HfTiSn$_{2}$C$_{4}$ (hafnium titanium tin carbide) (space group P3m1) by DFT-LDA → theoretical E$_{g}$^dir 1.112 eV